Crystal, Symmetry, Case, Theory, Result
ordered Ga0.75Al0.25As (0 1 0), Cm, 4.1 Å film, PBE, valence band maximum below the vacuum level 5.35 eV
ZnHgS2, Cm, "Cd substituting for Hg (site 2 of 2), 1 in 9", PBE, lattice parameter a 6.984 Å; cell parameter along the b axis 12.11 Å; c 6.603 Å; mean dopant-site bond length (CN = 4) 2.587 Å; per-atom volume change ΔV/V0 -0.180 %